Computed values

According to r2SCAN + a Boltzmann size-effect model, beta-tungsten monoboride ((011)-oriented single crystal, current direction [100], completely diffuse boundary scattering at the surfaces) (remark: not checked against measurements; its bulk resistivity comes from a calculation that missed its lab check) has a resistivity at 295 K for a film thickness of 5 nm of 28.6 micro-ohm cm, a resistivity at 295 K for a film thickness of 10 nm of 22.6 micro-ohm cm and a resistivity at 295 K for a film thickness of 20 nm of 19.4 micro-ohm cm. At the r2SCAN + a Boltzmann size-effect model level, Rh2As (Fm-3m) ((001) top surface, current along [110], single crystal with fully diffuse surfaces) (remark: not checked against measurements; its bulk resistivity comes from a calculation that missed its lab check) shows a resistivity at 295 K for a film thickness of 5 nm of 15.3 micro-ohm cm, a resistivity at 295 K for a film thickness of 10 nm of 10.1 micro-ohm cm and a resistivity at 295 K for a film thickness of 20 nm of 7.28 micro-ohm cm. At the r2SCAN + a Boltzmann size-effect model level, rocksalt tin arsenide ((111)-oriented single crystal, current direction [10-1], completely diffuse boundary scattering at the surfaces) (remark: not checked against measurements; its bulk resistivity comes from a calculation that missed its lab check; the phonons aren't converged) shows a resistivity at 295 K for a film thickness of 5 nm of 22.7 micro-ohm cm, a resistivity at 295 K for a film thickness of 10 nm of 15.8 micro-ohm cm and a resistivity at 295 K for a film thickness of 20 nm of 12.4 micro-ohm cm. According to r2SCAN + a Boltzmann size-effect model, delta-Ni2Al3 (P-3m1) ((10-10) surface orientation, in-plane transport direction orthogonal to [-12-10], no grain boundaries, purely diffuse surface scattering) (remark: not checked against measurements; its bulk resistivity comes from a calculation that missed its lab check) has a resistivity at 295 K for a film thickness of 5 nm of 18.3 micro-ohm cm, a resistivity at 295 K for a film thickness of 10 nm of 13.2 micro-ohm cm and a resistivity at 295 K for a film thickness of 20 nm of 10.1 micro-ohm cm.